Q: What does DFT (r2SCAN) give for YRh2Ge2 (I4/mmm)?
A: The formation energy is -1.0 eV per atom.

Task: estimate the DFT (r2SCAN) result for MgZrO3 (R-3).
Answer: D_calc 4.68 g cm⁻³, decomposition energy (negative if stable) 70 meV per atom and E_coh 6.55 eV per atom

Q: What does DFT (r2SCAN) give for the (101) surface of SmZn12 (I4/mmm)?
A: The adsorption energy of intact H2 (r²SCAN) is -0.23 eV.

Q: What does an optimally tuned hybrid (PBE-based, with a spin-orbit correction) give for ZnBeSi2N4 (I-4, #82)?
A: The computed lowest direct band gap minus fundamental band gap from the optimally tuned hybrid is 0.17 eV.